Relaxed structures from a DFT study of these cases:
- an S vacancy with added 2 F near the interface of amorphous HfO2 on monolayer MoS2
- an S vacancy near the interface of amorphous HfO2 on monolayer MoS2

They can include metastable forms and reference structures, such as a clean host or a free molecule. Learned potentials proposed many of the starting structures, and made any amorphous part.

A periodic cell (F2H8Hf46Mo16O96S31, charge +1, net moment 1 μB), relaxed in HSE06+D3(BJ):
199
Lattice="12.6898 0 0 0 10.9897 0 0 0 19.6023" pbc="T T T"
S 4.087 1.407 1.426
S 0.908 6.885 1.447
S 2.479 9.675 1.427
S 0.899 1.371 1.47
S 7.276 1.391 1.501
S 8.853 4.148 1.532
S 12.009 4.133 1.494
S 2.506 4.152 1.455
S 5.668 4.165 1.462
S 4.088 6.914 1.462
S 7.274 6.922 1.506
S 10.425 6.886 1.507
S 5.695 9.684 1.485
S 8.823 9.692 1.54
S 11.991 9.667 1.468
S 10.427 1.412 1.559
Mo 2.499 0.491 2.974
Mo 5.659 0.508 2.995
Mo 0.935 3.215 3.008
Mo 4.087 3.238 2.96
Mo 7.234 3.234 3.03
Mo 2.504 5.985 2.991
Mo 5.668 5.996 3.011
Mo 12.035 5.978 3.017
Mo 0.912 8.724 2.97
Mo 7.235 8.744 3.045
Mo 10.434 8.73 3.024
Mo 4.075 8.766 2.981
Mo 8.834 0.503 3.089
Mo 12.03 0.479 3.052
Mo 10.441 3.246 3.077
Mo 8.836 5.991 3.051
F 4.103 1.442 4.152
S 0.96 1.389 4.543
S 2.533 4.136 4.525
S 5.627 4.149 4.534
S 0.942 6.905 4.53
S 4.075 6.932 4.526
S 12.042 9.609 4.537
S 2.48 9.651 4.499
S 7.196 1.415 4.583
S 10.45 1.406 4.614
S 8.818 4.159 4.59
S 12.064 4.162 4.57
S 7.232 6.91 4.572
S 10.445 6.896 4.565
S 8.837 9.618 4.565
S 5.623 9.689 4.554
F 3.05 0.602 6.218
H 9.043 10.104 6.693
H 11.29 7.488 6.982
H 9.091 3.421 7.155
O 11.995 10.69 7.2
O 12.173 2.552 7.31
O 12.188 7.556 7.317
O 9.262 10.762 7.354
Hf 10.803 1.195 7.531
H 6.406 5.431 7.492
O 2.917 2.609 7.615
O 1.577 4.835 7.643
O 6.864 6.286 7.556
O 3.692 6.582 7.661
O 5.459 3.924 7.845
O 9.031 2.796 7.89
O 4.419 9.769 7.865
O 1.998 9.741 7.952
Hf 3.221 0.52 8.168
O 5.3 1.088 8.239
Hf 3.666 4.684 8.276
O 11.091 4.996 8.34
Hf 0.063 9.331 8.363
Hf 1.009 2.988 8.469
O 7.664 8.98 8.496
Hf 0.134 5.912 8.573
Hf 3.325 8.221 8.627
Hf 6.704 2.598 8.668
Hf 6.082 10.22 8.864
O 1.334 7.566 9.063
O 1.226 1.128 9.163
O 7.615 0.669 9.264
Hf 7.312 7.042 9.272
O 10.588 0.713 9.425
O 10.809 8.831 9.401
Hf 9.214 10.047 9.411
O 9.217 6.427 9.455
O 2.983 3.2 9.627
O 7.61 4.378 9.58
Hf 9.719 4.399 9.639
O 5.403 8.052 9.577
O 0.598 4.317 9.911
O 3.84 5.457 10.199
O 3.277 0.111 10.259
O 0.499 9.776 10.313
O 6.072 2.531 10.534
O 12.31 6.572 10.501
O 11.234 3.187 10.597
O 3.143 8.255 10.731
O 5.907 10.563 10.791
O 8.561 8.536 10.862
O 8.685 2.639 11.031
Hf 10.326 7.349 10.953
Hf 1.324 0.528 11.103
O 6.597 6.197 11.093
Hf 0.954 8.031 11.167
Hf 10.447 1.551 11.327
Hf 4.718 6.958 11.261
O 9.015 10.92 11.319
Hf 7.241 1.053 11.42
O 10.366 5.339 11.393
Hf 3.119 3.96 11.553
Hf 6.981 4.145 11.576
Hf 12.302 4.689 11.695
Hf 4.141 10.185 11.831
O 1.641 5.31 12.009
O 1.939 2.272 12.089
O 11.744 8.303 12.134
O 12.193 0.766 12.179
O 5.049 4.192 12.351
O 2.146 10.21 12.425
O 5.302 8.576 12.473
Hf 8.398 9.295 12.768
O 4.636 0.618 13.035
O 7.006 2.405 13.05
O 9.409 7.394 13.005
O 1.637 7.843 13
O 8.322 4.67 13.064
O 3.888 6.488 13.121
O 7.244 10.856 13.159
O 9.947 1.687 13.302
O 12.428 3.545 13.383
O 12.305 6.122 13.624
O 10.077 9.827 13.554
O 2.945 3.971 13.711
Hf 1.925 6.047 13.98
Hf 11.324 0.35 14.125
Hf 1.456 2.559 14.133
Hf 11.193 7.944 14.06
O 6.167 5.947 14.224
Hf 8.682 3.005 14.296
Hf 5.131 7.714 14.302
Hf 1.731 9.431 14.346
Hf 6.019 0.894 14.407
Hf 8.201 6.286 14.418
O 7.306 8.309 14.381
Hf 4.797 4.457 14.481
O 12.397 9.588 14.526
O 1.85 0.511 14.649
O 3.683 9.079 14.805
O 10.144 6.174 15.147
O 4.947 2.491 15.163
Hf 11.709 4.765 15.176
O 12.596 1.726 15.35
O 1.079 4.535 15.306
O 1.475 7.519 15.34
O 7.671 1.756 15.532
O 10.331 3.257 15.467
O 7.968 4.537 15.536
O 3.573 5.819 15.472
O 5.827 10.312 15.636
O 10.345 0.515 15.815
O 10.153 8.691 15.895
O 2.41 2.559 16.097
O 5.351 7.8 16.338
O 12.151 6.484 16.434
O 7.998 6.985 16.527
Hf 7.146 8.918 16.52
O 5.434 4.511 16.614
O 1.792 9.65 16.612
Hf 1.425 0.692 16.7
Hf 4.002 9.484 16.816
Hf 11.376 2.06 17.029
Hf 4.376 2.405 17.11
Hf 10.364 7.103 17.124
O 11.99 4.042 17.155
Hf 1 7.69 17.231
O 8.236 10.438 17.207
O 3.471 0.503 17.304
Hf 1.377 3.951 17.274
Hf 7.351 5.066 17.342
O 12.231 0.112 17.433
Hf 3.946 5.956 17.446
Hf 10.445 10.153 17.356
Hf 7.894 1.505 17.488
O 3.195 7.892 17.794
O 5.947 1.504 17.925
O 1.8 5.878 17.855
O 11.872 8.427 17.925
O 0.712 2.188 18.009
O 3.406 3.952 18.05
O 7.917 3.397 18.132
O 5.756 9.464 18.104
O 9.882 1.264 18.18
O 9.343 5.609 18.201
O 9.377 8.52 18.423
H 5.934 10.363 18.415
H 9.739 4.8 18.529
O 5.801 6.11 18.524
H 5.981 6.958 18.937
H 9.636 8.303 19.32

A periodic cell (F2H8Hf46Mo16O96S31), relaxed in HSE06+D3(BJ):
199
Lattice="12.6898 0 0 0 10.9897 0 0 0 19.6023" pbc="T T T"
S 1.471 1.234 1.524
S 7.789 1.228 1.487
S 4.614 1.27 1.519
S 10.997 1.252 1.525
S 6.172 4.029 1.515
S 9.393 3.994 1.504
S 12.589 4.001 1.52
S 10.986 6.744 1.51
S 1.479 6.76 1.545
S 7.784 6.766 1.531
S 3.041 9.531 1.538
S 6.232 9.512 1.546
S 9.403 9.5 1.545
S 12.584 9.497 1.522
S 3.068 4.027 1.556
S 4.605 6.79 1.586
Mo 6.21 0.349 3.034
Mo 9.392 0.342 3.046
Mo 7.781 3.08 3.019
Mo 9.381 5.831 3.038
Mo 12.573 0.333 3.071
Mo 3.043 0.355 3.063
Mo 1.481 3.075 3.072
Mo 4.633 3.094 3.059
Mo 10.984 3.091 3.051
Mo 3.046 5.847 3.11
Mo 6.211 5.848 3.079
Mo 12.574 5.835 3.058
Mo 1.47 8.59 3.078
Mo 4.633 8.627 3.095
Mo 7.807 8.591 3.084
Mo 10.992 8.577 3.052
F 4.641 1.265 4.279
S 7.787 1.25 4.54
S 1.465 1.246 4.602
S 10.964 1.264 4.59
S 3.068 3.983 4.623
S 6.217 3.989 4.586
S 9.37 3.994 4.572
S 12.568 4.007 4.591
S 7.817 6.749 4.605
S 10.961 6.734 4.573
S 1.449 6.758 4.626
S 4.643 6.78 4.634
S 3.045 9.54 4.622
S 6.224 9.548 4.619
S 9.413 9.499 4.599
S 12.568 9.486 4.596
F 7.341 2.385 6.958
H 11.247 7.388 6.992
H 8.356 0.527 7.239
O 2.449 1.979 7.187
O 12.208 2.581 7.225
O 11.862 10.571 7.214
O 9.181 0.041 7.334
O 12.139 7.497 7.333
H 6.24 5.509 7.407
O 6.649 6.376 7.538
O 3.546 6.759 7.541
H 8.712 2.756 7.579
O 1.549 4.807 7.56
Hf 10.896 1.229 7.673
O 5.128 4.041 7.7
O 4.23 9.788 7.825
O 1.821 9.737 7.956
O 9.543 2.83 8.078
Hf 2.96 0.457 8.307
O 4.97 1.07 8.3
Hf 1.095 2.89 8.315
Hf 3.482 4.916 8.257
O 11.013 5.1 8.364
O 7.501 9.077 8.441
Hf 12.566 9.252 8.421
Hf 6.203 2.65 8.586
Hf 0.079 5.848 8.588
Hf 3.189 8.254 8.688
Hf 5.884 10.241 8.88
O 1.246 7.53 9.109
O 7.391 0.698 9.238
Hf 7.154 7.163 9.222
O 0.976 1.145 9.281
O 8.996 6.404 9.429
O 10.615 8.805 9.354
Hf 9.072 10.118 9.374
O 10.607 0.6 9.544
O 2.973 3.289 9.532
O 7.448 4.225 9.458
Hf 9.576 4.381 9.535
O 5.239 8.129 9.597
O 0.599 4.284 9.918
O 3.546 5.694 10.129
O 3.064 0.151 10.319
O 0.372 9.717 10.365
O 12.141 6.565 10.459
O 5.832 2.555 10.582
O 11.091 3.193 10.565
O 3.017 8.306 10.833
O 8.385 8.569 10.809
O 5.696 10.607 10.8
Hf 10.141 7.336 10.907
O 6.453 6.203 10.967
O 8.51 2.663 11.104
Hf 1.089 0.533 11.188
Hf 0.816 7.955 11.207
Hf 10.257 1.587 11.333
Hf 4.588 6.94 11.344
O 8.822 10.954 11.277
Hf 7.039 1.106 11.39
Hf 2.828 4.055 11.398
O 10.21 5.34 11.366
Hf 6.805 4.162 11.482
Hf 12.137 4.692 11.618
Hf 3.955 10.174 11.854
O 1.44 5.499 11.976
O 1.727 2.343 12.06
O 11.559 8.278 12.106
O 12.004 0.803 12.237
O 4.802 4.435 12.196
O 5.214 8.607 12.467
O 1.989 10.275 12.499
Hf 8.214 9.343 12.728
O 6.764 2.478 13.042
O 8.105 4.726 13.017
O 9.209 7.431 12.96
O 4.446 0.591 13.088
O 1.437 7.923 13.064
O 7.087 10.926 13.146
O 3.708 6.618 13.204
O 9.772 1.713 13.317
O 12.263 3.627 13.36
O 9.9 9.869 13.51
O 2.736 4.058 13.638
O 12.146 6.203 13.677
Hf 1.73 6.111 13.999
Hf 10.995 7.985 14.027
Hf 11.139 0.385 14.145
Hf 1.272 2.633 14.119
Hf 8.484 3.059 14.241
O 5.973 6.031 14.195
Hf 5.011 7.839 14.337
Hf 5.844 0.934 14.408
Hf 4.585 4.539 14.399
Hf 8.013 6.326 14.379
O 7.165 8.373 14.39
Hf 1.549 9.489 14.396
O 12.201 9.611 14.543
O 1.644 0.572 14.67
O 3.508 9.138 14.841
O 4.748 2.569 15.099
O 9.961 6.242 15.123
Hf 11.52 4.825 15.171
O 12.402 1.804 15.341
O 0.888 4.584 15.307
O 10.136 3.326 15.441
O 1.32 7.566 15.4
O 7.487 1.836 15.511
O 7.783 4.578 15.494
O 3.355 5.8 15.494
O 5.681 10.326 15.635
O 10.145 0.581 15.82
O 9.898 8.766 15.883
O 2.225 2.629 16.089
O 5.204 7.853 16.373
O 11.946 6.555 16.462
O 7.805 6.984 16.471
O 5.252 4.551 16.589
Hf 7.04 8.958 16.573
Hf 1.246 0.761 16.71
O 1.602 9.713 16.655
Hf 3.848 9.544 16.846
Hf 11.188 2.126 17.023
Hf 4.2 2.507 17.058
Hf 10.132 7.164 17.101
O 11.8 4.105 17.15
O 8.042 10.576 17.177
O 3.307 0.572 17.281
Hf 1.187 4.017 17.274
Hf 7.163 5.115 17.304
Hf 0.782 7.753 17.254
O 12.034 0.173 17.413
Hf 3.761 6.01 17.437
Hf 10.225 10.229 17.351
Hf 7.718 1.608 17.469
O 3.026 7.944 17.81
O 5.769 1.612 17.886
O 1.593 5.948 17.864
O 11.57 8.508 17.937
O 0.526 2.251 18.01
O 3.214 4.024 18.042
O 7.774 3.484 18.139
O 5.603 9.539 18.133
O 9.706 1.335 18.192
O 9.137 5.699 18.218
O 8.923 8.555 18.255
H 5.782 10.443 18.424
O 5.637 6.129 18.513
H 9.513 4.897 18.585
H 5.801 6.964 18.957
H 8.82 8.41 19.195

A periodic cell (F2H8Hf46Mo16O96S31, charge -1, net moment 1 μB), relaxed in HSE06+D3(BJ):
199
Lattice="12.6898 0 0 0 10.9897 0 0 0 19.6023" pbc="T T T"
S 7.841 1.261 1.415
S 1.474 1.232 1.53
S 4.621 1.251 1.541
S 11.012 1.256 1.505
S 6.149 4.001 1.528
S 9.39 3.99 1.497
S 12.582 4.002 1.513
S 7.777 6.722 1.517
S 10.98 6.734 1.501
S 1.471 6.76 1.545
S 6.217 9.408 1.482
S 9.403 9.483 1.52
S 12.587 9.493 1.514
S 3.057 4.009 1.565
S 4.59 6.767 1.59
S 3.038 9.536 1.554
Mo 6.287 0.279 2.905
Mo 9.398 0.341 3.004
Mo 7.779 3.076 3.013
Mo 10.979 3.087 3.041
Mo 9.378 5.817 3.032
Mo 7.8 8.555 3.047
Mo 10.988 8.569 3.034
Mo 12.564 0.33 3.062
Mo 3.033 0.366 3.089
Mo 1.459 3.076 3.073
Mo 4.603 3.075 3.088
Mo 3.029 5.836 3.107
Mo 6.201 5.822 3.077
Mo 12.564 5.833 3.053
Mo 1.465 8.59 3.079
Mo 4.622 8.603 3.094
F 4.369 1.4 4.385
S 7.766 1.219 4.494
S 1.43 1.246 4.605
S 10.945 1.255 4.577
S 3.037 3.993 4.632
S 6.216 3.966 4.588
S 9.366 3.984 4.564
S 12.551 4.008 4.587
S 7.809 6.736 4.592
S 10.952 6.736 4.564
S 1.437 6.756 4.622
S 4.634 6.759 4.629
S 3.047 9.53 4.627
S 6.226 9.548 4.578
S 9.395 9.494 4.556
S 12.554 9.483 4.585
H 11.327 7.38 6.909
F 7.35 2.36 6.971
H 8.352 0.446 7.134
O 2.45 1.969 7.206
O 11.889 10.575 7.242
O 9.185 0.009 7.331
O 12.213 2.579 7.254
H 6.252 5.503 7.395
O 12.174 7.485 7.351
O 3.546 6.761 7.533
Hf 10.886 1.227 7.631
H 8.71 2.744 7.589
O 1.55 4.796 7.578
O 6.64 6.373 7.558
O 5.141 4.035 7.694
O 4.237 9.772 7.847
O 1.833 9.718 7.984
O 9.545 2.837 8.08
Hf 3.494 4.917 8.235
Hf 2.966 0.439 8.311
O 4.973 1.06 8.312
Hf 1.108 2.877 8.328
O 11.045 5.073 8.4
O 7.503 9.076 8.449
Hf 12.578 9.246 8.438
Hf 6.204 2.643 8.581
Hf 0.098 5.846 8.598
Hf 3.206 8.233 8.714
Hf 5.889 10.236 8.89
O 1.261 7.516 9.136
O 7.396 0.695 9.248
Hf 7.159 7.163 9.228
O 1.005 1.137 9.301
O 9.005 6.399 9.428
O 10.62 8.812 9.364
Hf 9.076 10.127 9.367
O 10.6 0.619 9.52
O 3.003 3.293 9.523
O 7.446 4.227 9.461
Hf 9.576 4.374 9.546
O 5.243 8.117 9.616
O 0.671 4.284 9.98
O 3.534 5.72 10.101
O 3.081 0.13 10.324
O 0.387 9.705 10.385
O 12.134 6.563 10.459
O 5.838 2.556 10.585
O 11.113 3.204 10.574
O 8.39 8.572 10.812
O 5.713 10.603 10.813
Hf 10.141 7.341 10.908
O 3.027 8.291 10.87
O 6.474 6.208 10.977
O 8.527 2.671 11.094
Hf 1.105 0.521 11.2
Hf 0.827 7.932 11.225
Hf 10.271 1.59 11.32
O 8.836 10.958 11.276
Hf 7.051 1.111 11.387
Hf 2.762 4.081 11.358
O 10.206 5.343 11.38
Hf 4.595 6.897 11.374
Hf 6.798 4.168 11.478
Hf 12.13 4.707 11.633
Hf 3.969 10.151 11.854
O 1.43 5.569 11.982
O 1.728 2.347 12.06
O 11.562 8.272 12.11
O 12.01 0.803 12.229
O 4.783 4.507 12.159
O 5.239 8.592 12.463
O 2.01 10.283 12.517
Hf 8.216 9.349 12.728
O 6.763 2.49 13.035
O 8.101 4.733 13.013
O 9.212 7.438 12.963
O 4.456 0.571 13.093
O 1.431 7.942 13.088
O 3.71 6.638 13.246
O 7.104 10.942 13.151
O 9.779 1.725 13.306
O 12.272 3.642 13.364
O 9.905 9.876 13.504
O 2.725 4.083 13.615
O 12.146 6.213 13.693
Hf 1.726 6.129 14.018
Hf 10.995 7.997 14.032
Hf 11.142 0.396 14.139
Hf 1.278 2.647 14.12
Hf 8.485 3.067 14.237
O 5.973 6.05 14.195
Hf 5.032 7.872 14.349
Hf 5.845 0.94 14.408
Hf 4.572 4.57 14.393
Hf 8.017 6.333 14.379
O 7.18 8.381 14.398
Hf 1.551 9.503 14.41
O 12.203 9.625 14.541
O 1.649 0.586 14.672
O 3.507 9.14 14.85
O 4.744 2.587 15.076
O 9.964 6.253 15.129
Hf 11.52 4.836 15.186
O 12.405 1.816 15.333
O 0.887 4.594 15.314
O 10.139 3.335 15.436
O 1.311 7.579 15.42
O 7.491 1.846 15.509
O 7.788 4.585 15.487
O 3.335 5.787 15.515
O 5.687 10.31 15.608
O 10.149 0.589 15.81
O 9.909 8.773 15.877
O 2.229 2.646 16.083
O 5.204 7.855 16.388
O 11.945 6.556 16.488
O 7.809 6.989 16.469
O 5.255 4.563 16.57
Hf 7.042 8.961 16.593
Hf 1.253 0.775 16.71
O 1.601 9.726 16.665
Hf 3.848 9.552 16.853
Hf 11.194 2.132 17.019
Hf 4.206 2.527 17.042
Hf 10.13 7.176 17.109
O 11.802 4.108 17.153
O 8.046 10.589 17.153
O 3.314 0.586 17.261
Hf 1.193 4.029 17.28
Hf 7.17 5.12 17.303
Hf 0.781 7.763 17.275
Hf 10.227 10.241 17.346
O 12.039 0.181 17.4
Hf 7.723 1.615 17.472
Hf 3.764 6.021 17.451
O 3.022 7.953 17.812
O 5.769 1.617 17.856
O 1.594 5.958 17.873
O 11.561 8.525 17.938
O 0.532 2.259 18.002
O 3.218 4.034 18.035
O 7.785 3.489 18.124
O 5.597 9.589 18.116
O 9.714 1.333 18.176
O 9.138 5.702 18.207
O 8.902 8.569 18.237
H 5.762 10.499 18.399
O 5.642 6.095 18.507
H 9.509 4.924 18.629
H 5.803 6.812 19.123
H 8.803 8.48 19.186

A periodic cell (F2H8Hf46Mo16O96S31, charge -2), relaxed in HSE06+D3(BJ):
199
Lattice="12.6898 0 0 0 10.9897 0 0 0 19.6023" pbc="T T T"
S 7.838 1.262 1.384
S 1.461 1.237 1.543
S 4.592 1.252 1.535
S 11 1.262 1.5
S 6.117 3.976 1.532
S 9.378 3.99 1.484
S 12.563 4.009 1.509
S 7.755 6.701 1.505
S 10.964 6.733 1.494
S 1.452 6.774 1.544
S 6.198 9.375 1.453
S 9.389 9.479 1.504
S 12.578 9.502 1.513
S 3.033 3.997 1.572
S 4.569 6.749 1.576
S 3.027 9.551 1.563
Mo 6.27 0.268 2.827
Mo 9.379 0.342 2.982
Mo 7.772 3.061 2.991
Mo 10.96 3.093 3.035
Mo 9.359 5.812 3.023
Mo 12.545 5.839 3.049
Mo 7.781 8.542 3.02
Mo 10.974 8.571 3.021
Mo 12.538 0.334 3.063
Mo 3.023 0.39 3.111
Mo 1.427 3.084 3.078
Mo 4.566 3.053 3.108
Mo 3.007 5.838 3.1
Mo 6.176 5.804 3.068
Mo 1.45 8.602 3.081
Mo 4.619 8.586 3.072
S 7.708 1.196 4.463
F 4.202 1.485 4.492
S 9.368 9.491 4.528
S 6.208 9.572 4.54
S 1.392 1.252 4.609
S 10.908 1.259 4.575
S 6.208 3.943 4.581
S 3.004 4.01 4.633
S 9.34 3.98 4.55
S 12.522 4.019 4.587
S 7.782 6.731 4.577
S 10.93 6.742 4.556
S 1.42 6.765 4.616
S 4.619 6.753 4.614
S 3.057 9.527 4.624
S 12.533 9.486 4.581
H 11.399 7.391 6.831
H 8.383 0.164 6.898
F 7.359 2.396 6.972
O 2.45 1.979 7.228
O 12.206 2.58 7.276
O 11.933 10.606 7.265
O 9.209 10.931 7.329
H 6.253 5.504 7.381
O 12.2 7.494 7.356
O 3.551 6.758 7.549
Hf 10.864 1.232 7.577
H 8.708 2.745 7.588
O 1.548 4.794 7.594
O 6.634 6.37 7.576
O 5.145 4.033 7.71
O 4.245 9.773 7.861
O 1.845 9.717 8.005
O 9.544 2.847 8.081
Hf 3.496 4.913 8.236
Hf 2.972 0.442 8.315
O 4.98 1.064 8.322
Hf 1.103 2.876 8.341
O 11.058 5.072 8.413
Hf 12.586 9.256 8.445
O 7.502 9.076 8.451
Hf 6.217 2.642 8.578
Hf 0.105 5.855 8.599
Hf 3.216 8.233 8.725
Hf 5.894 10.241 8.896
Hf 7.162 7.163 9.234
O 1.271 7.515 9.153
O 7.403 0.695 9.255
O 1.026 1.139 9.32
O 9.013 6.402 9.428
O 10.63 8.82 9.374
Hf 9.077 10.13 9.36
O 10.577 0.638 9.486
O 3.009 3.296 9.536
O 7.452 4.235 9.471
Hf 9.581 4.373 9.548
O 5.25 8.116 9.629
O 0.688 4.289 10.002
O 3.539 5.722 10.107
O 3.097 0.128 10.332
O 0.397 9.707 10.397
O 12.137 6.566 10.462
O 5.85 2.556 10.59
O 11.122 3.21 10.58
O 8.393 8.573 10.814
O 5.727 10.602 10.823
Hf 10.147 7.346 10.907
O 3.036 8.29 10.884
O 6.485 6.211 10.988
O 8.537 2.672 11.091
Hf 1.121 0.521 11.21
Hf 0.833 7.931 11.232
Hf 10.28 1.587 11.303
O 8.846 10.958 11.277
Hf 7.062 1.112 11.388
Hf 2.757 4.09 11.357
O 10.21 5.348 11.385
Hf 4.603 6.891 11.383
Hf 6.804 4.169 11.481
Hf 12.133 4.715 11.638
Hf 3.981 10.147 11.859
O 1.432 5.586 11.991
O 1.737 2.348 12.071
O 11.569 8.273 12.114
O 12.015 0.803 12.219
O 4.789 4.516 12.162
O 5.254 8.59 12.468
O 2.026 10.284 12.527
Hf 8.221 9.35 12.729
O 6.773 2.49 13.039
O 8.109 4.732 13.016
O 9.219 7.44 12.966
O 4.468 0.567 13.101
O 1.437 7.948 13.098
O 7.117 10.946 13.156
O 9.788 1.731 13.297
O 3.717 6.644 13.257
O 12.283 3.65 13.368
O 9.911 9.879 13.502
O 2.729 4.093 13.62
O 12.152 6.22 13.704
Hf 1.733 6.136 14.027
Hf 10.999 8.002 14.036
Hf 11.147 0.402 14.131
Hf 1.287 2.654 14.126
Hf 8.493 3.066 14.241
O 5.982 6.056 14.195
Hf 5.856 0.941 14.416
Hf 4.577 4.579 14.4
Hf 8.025 6.334 14.381
Hf 5.045 7.88 14.357
O 7.192 8.382 14.403
Hf 1.557 9.507 14.418
O 12.209 9.633 14.535
O 1.657 0.59 14.674
O 3.511 9.138 14.856
O 4.748 2.588 15.073
O 9.973 6.255 15.133
Hf 11.527 4.841 15.194
O 12.411 1.819 15.327
O 0.894 4.6 15.322
O 10.149 3.337 15.433
O 1.307 7.584 15.429
O 7.501 1.848 15.517
O 7.795 4.587 15.486
O 3.339 5.794 15.523
O 5.693 10.301 15.601
O 10.158 0.589 15.802
O 9.924 8.771 15.872
O 2.234 2.651 16.085
O 5.212 7.854 16.394
O 11.951 6.552 16.505
O 7.82 6.987 16.468
O 5.263 4.567 16.558
Hf 7.049 8.957 16.608
Hf 1.261 0.778 16.712
O 1.606 9.73 16.669
Hf 3.854 9.555 16.858
Hf 11.201 2.132 17.018
Hf 4.212 2.532 17.042
Hf 10.136 7.18 17.117
O 8.054 10.59 17.137
O 11.809 4.107 17.154
O 3.322 0.589 17.252
Hf 1.2 4.033 17.288
Hf 7.182 5.12 17.307
Hf 0.786 7.766 17.288
Hf 10.233 10.245 17.343
O 12.046 0.182 17.39
Hf 7.728 1.612 17.487
Hf 3.773 6.025 17.461
O 5.771 1.618 17.846
O 3.023 7.956 17.807
O 1.601 5.96 17.876
O 11.563 8.533 17.935
O 0.536 2.258 17.996
O 3.226 4.039 18.03
O 7.798 3.486 18.115
O 5.6 9.597 18.109
O 9.725 1.326 18.164
O 9.144 5.699 18.2
O 8.899 8.573 18.227
H 5.761 10.497 18.424
O 5.654 6.079 18.497
H 9.506 4.95 18.678
H 5.799 6.68 19.23
H 8.81 8.53 19.183
